Ni₉Sn₂Te (P4/mmm) was studied in r²SCAN, where its ε2 at 0.5 eV excluding the intraband (Drude) term equals 39, its ε2 at 0.75 eV excluding the intraband (Drude) term equals 47, its ε2 at 1 eV excluding the intraband (Drude) term equals 61, its ε2 at 1.25 eV excluding the intraband (Drude) term equals 56, its ε2 at 1.5 eV excluding the intraband (Drude) term equals 41 and its ε2 at 2 eV excluding the intraband (Drude) term equals 18.

La₃Mg₄In₄ (Immm) was studied in r²SCAN, where its ε2 at 0.5 eV excluding the intraband (Drude) term equals 27, its ε2 at 0.75 eV excluding the intraband (Drude) term equals 27, its ε2 at 1 eV excluding the intraband (Drude) term equals 31, its ε2 at 1.25 eV excluding the intraband (Drude) term equals 25, its ε2 at 1.5 eV excluding the intraband (Drude) term equals 30 and its ε2 at 2 eV excluding the intraband (Drude) term equals 28.